According to r²SCAN+SOC, Ti4InC2P(11-20) surface (space group P-6m2, hexagonal) (6.2-Å-thick slab) has a density of states within about 0.2 eV of the Fermi level of 0.612 states/eV per atom.
When Bi2Se3 (R-3m) is measured, the band gap is 0.27 eV (tetradymite, 298 K). At the DFT-HSE06 level, rhombohedral Bi2Se3 shows a theoretical widest gap near the Fermi level of 0.802 eV and a theoretical gap between filled and empty levels of 0.802 eV.
At the SOGGA level, Pt6CoAl2 (space group Fmmm, orthorhombic) shows a density of states within about 0.4 eV of the Fermi level of 0.761 states/eV per atom, a spin polarisation near the Fermi level of -37.72 % and a largest spin moment on one atom of 1.549 μB.
According to WC, ordered Zr0.5Ti0.5Si2(010) surface (space group P-1, triclinic) (10.0-Å-thick slab) has a density of states within about 0.2 eV of the Fermi level of 0.525 states/eV per atom.
At the MEAM (force field) level, PdNi3 (space group R-3m) shows a shear modulus (Hill average) of 75.99 GPa, a Young's modulus (Hill average) of 200.8 GPa, an elastic constant C11 of 316.2 GPa, an elastic constant C12 of 139.6 GPa, an elastic constant C13 of 114.1 GPa and an elastic constant C33 of 317.7 GPa.
At the DFT-PBEsol level, a neutral Cs vacancy defect (VCs) (16-fold site) in CsIn3 (space group F222, orthorhombic) (24-atom simulation cell) shows a density of states within about 0.4 eV of the Fermi level of 0.255 states/eV per atom.
According to rVV10, a neutral S vacancy (next to 2 Mo and 1 W) in WMoSTe3 (space group Pm) (24-atom cell) has a density of states within about 0.4 eV of the Fermi level of 0.421 states/eV per atom.
At the PBEsol+DMFT level, Mn3B2O6 (space group Pnnm) (remark: not the ground state) shows a largest lasting moment of a d shell in the paramagnet of 4.872 μB and a largest instantaneous moment of a d shell of 4.885 μB.